DFT results

We ran r2SCAN on FeB-type MnB (Pnma) and found that its ΔHf is -0.5 eV/atom. As measured, MnB (Pnma) has a formation enthalpy of -75.3 kJ/mol (298 K).
We ran HSE06 on CuAuS (Cmme) and found that its ΔHf is -0.2 eV/atom.
When ordered CaHg0.5Cd0.5Se2 (I-42m) is calculated with r²SCAN+rVV10, the ΔHf is -1.2 eV/atom.
When LuTiO3 perovskite is calculated with r²SCAN+U, the ΔHf is -3.6 eV/atom.
When InGaBi2 (I-42d) is calculated with r²SCAN+rVV10, the ΔHf is 0.0 eV/atom.
We ran r2SCAN on monoclinic Cu2GeS3 (Cc) and found that its ΔHf is -0.4 eV/atom. In experiments on it, the formation enthalpy is -226 kJ/mol (298 K, EMF).
When ScS2 (Immm) is calculated with r2SCAN, the ΔHf is -1.7 eV/atom.
We ran HSE06 on AgMg2GaS4 (I-42m) and found that its ΔHf is -1.1 eV/atom.
We ran revTPSS on CaPd2Ga (Pnma) and found that its ΔHf is -0.7 eV/atom.
When ScVO3 (Ibca) is calculated with r²SCAN+U, the ΔHf is -3.2 eV/atom.
When perovskite BiRhO3 is calculated with r²SCAN+rVV10, the ΔHf is -1.1 eV/atom.
When AgAlSnS4 (I-4) is calculated with r²SCAN+rVV10, the ΔHf is -0.7 eV/atom.
We ran r²SCAN+rVV10 on Na2Zr(OH)6 (R3) and found that its ΔHf is -1.8 eV/atom.
We ran r²SCAN+rVV10 on AgMgInSe3 (C2221) and found that its ΔHf is -0.8 eV/atom.
When ordered Hf0.75Zr2.25O (R32) is calculated with r2SCAN, the ΔHf is -1.5 eV/atom.
When cubic Laves phase CaRh2 is calculated with r2SCAN, the ΔHf is -0.4 eV/atom.